Computed values

Compound, Space group, Theory, Remark, Result
"In (101)/Ir3Ge7 (110) interface, fit 2", -, r2SCAN+rVV10, -, work of separation 1.83 J/m²; shortest distance across 2.67 Å; contact potential -0.787 eV
Sb2S3 (100)/NaCl (100) interface, -, r2SCAN+rVV10, -, work of separation 0.210 J/m²; shortest distance across 2.88 Å; interface dipole 0.170 eV
Cu alloyed with S (T = 600 K), -, DFT (r2SCAN), -, segregation energy at the deepest site -1.27 eV; volume added per dissolved atom 3.91 Å³
"BaBiO3 (20-1)/6H SiC (0001)A interface, fit 4", -, r2SCAN+rVV10, -, work of separation 4.26 J/m²; shortest distance across 1.60 Å; interface dipole -0.929 eV
a-Ge0.5Nb0.5O1.93N0.21–4H-SiC interface, -, r2SCAN with hybrid band edges, a learned potential made the glass; this method failed a lab check: barrier for electrons, electron barrier 0.173 eV
P-6m2 MoC(11-20) on Fm-3m NiSi2(111), -, r2SCAN+rVV10, -, work of separation 3.09 J/m²; shortest distance across 1.83 Å; contact potential -0.384 eV
TaRu (111)/KF (100) interface, -, r2SCAN+rVV10, this method failed a lab check: work of separation, work of separation 0.940 J/m²
Mg2ScO3, Immm, DFT (r2SCAN), -, formation energy -2.87 eV per atom
"P63/mmc Zr3Al3C5(0001) on P4/nmm SrHCl(001), fit 2", -, r2SCAN+rVV10, -, shortest distance across 2.47 Å; interface dipole 0.438 eV
Sn (110)/hexagonal MoS2 (0001) interface, -, r2SCAN+rVV10, this method failed a lab check: work of separation, work of separation 0.383 J/m²
Fm-3m Cu(111) on R-3m RbTmO2(0001), -, r2SCAN+rVV10, this method failed a lab check: work of separation, work of separation 0.469 J/m²
I41/a SrAu2O4(100) on P63mc AlN(10-10), -, r2SCAN+rVV10, -, work of separation 2.83 J/m²; shortest distance across 1.51 Å; interface dipole 1.03 eV
Nb (110)/RbNdSe2 (10-14) interface, -, r2SCAN+rVV10, this method failed a lab check: work of separation, work of separation 1.26 J/m²
Sb2S3 (100)/LaTaO4 (001) interface, -, r2SCAN+rVV10, -, work of separation 0.452 J/m²; shortest distance across 2.09 Å; interface dipole 1.18 eV
Hf3Ru on top of a-HfO2, -, DFT (r2SCAN), a learned potential made the glass; this method failed a lab check: effective work function on HfO₂, effective work function 3.38 eV
"P42/mnm MgH2(101) on I-42d CuInSe2(110), fit 2", -, r2SCAN+rVV10 with HSE06 band edges, -, valence offset (film less substrate) -2.00 eV; conduction offset (film less substrate) 2.14 eV